First-principles data

With r²SCAN+SOC, we obtain for the (11-20) facet of CdInSbS in R3m (6.6 Å thick film) an IP of 5.29 eV.

With r2SCAN, we obtain for the (010) facet of R-Nb2O5 (7.6 Å thick film) an IP of 6.83 eV. Experimentally, Nb2O5 (phase not stated) has an ionisation energy of 7.79 eV.

With r2SCAN, we obtain for a slab model of the (110) surface of CrTi2Te4 (thickness t ≈ 7 Å (ordered-cell indices), S substitution at the outermost Te sites) (remark: doubtful) an IP of 4.72 eV.

Calculations on the (110) facet of CdGeN2 in I-42d (3.5 Å thick film) with r2SCAN yield an IP of 5.48 eV.

Calculations on the (11-20) facet of PbSnPo2 in R-3m (9.2 Å thick film) with HISS yield an IP of 4.76 eV.

With LDA, we obtain for the (100) facet of Pb3S2Se in Immm (8.4 Å thick film) an IP of 4.82 eV.

Calculations on a 2D slab of Ge2ZrF8 in C2/m (1 layer thick) with LDA yield an IP of 7.26 eV.

Calculations on the (101) surface of Ag2HgBr4 in I-42m (10.7 Å film) with r2SCAN yield an IP of 6.83 eV.

With PBEsol, we obtain for the (100) facet of Cd2ZnS2Te in Imm2 (6.2 Å thick film) (remark: doubtful: the cells may differ in a second way, such as a distortion that only some of them made, so their differences needn't come from the stated change) an IP of 5.43 eV.

With HSE12s, we obtain for the (010) facet of CaZnAs in C2/m (10.5 Å thick film) an IP of 3.59 eV.

Calculations on the (001) surface of PbVO3Cl in Pnma (10.7 Å film) with TM yield an IP of 7.27 eV.

With rev-vdW-DF2, we obtain for the (10-11) facet of MgCu2Se2 in R-3m (10.0 Å thick film) an IP of 4.99 eV.

With HSE06, we obtain for the (11-20) facet of In4N3As in P3m1 (3.7 Å thick film) an IP of 5.82 eV.

With r2SCAN, we obtain for a 2D slab of HfZrS2Se2 (remark: doubtful) an IP of 6.16 eV.

Calculations on the (100) surface of Gd2S3-type Sc2O3 in Pnma (8.4 Å film) with LDA yield an IP of 6.60 eV.

Calculations on the (110) facet of Sr2OsH6 in Fm-3m (5.3 Å thick film) with TASK yield an IP of 3.39 eV.

Calculations on the (010) facet of Cu2CdSiSe3Te in Cm (12.3 Å thick film) with r2SCAN yield an IP of 5.44 eV.

Calculations on the (010) surface of BaAgVTe3 in P21/m (8.5 Å film) with MS1 yield an IP of 4.43 eV.

With HSEsol, we obtain for a slab model of the (100) surface of BiAlO3 (thickness t ≈ 8 Å (ordered-cell indices), La substitution at the outermost Bi sites) an IP of 6.34 eV.

Calculations on the (11-20) facet of PdAs2O6 in P-31m (9.8 Å thick film) with PBEsol yield an IP of 6.58 eV.

With HSE12s+SOC, we obtain for the (11-20) facet of In2Ga3PSb4 in R3m (8.7 Å thick film) an IP of 5.00 eV.

Calculations on the (11-20) facet of Sc2Te3 in R-3 (10.6 Å thick film) with SCAN yield an IP of 5.70 eV.

With HSE06, we obtain for the (11-20) surface of Pb2Cd2SnSe5 in R-3m (4.2 Å film) an IP of 5.39 eV.

Calculations on the (100) facet of orthorhombic LaS2 (12.1 Å thick film) with LDA yield an IP of 4.34 eV.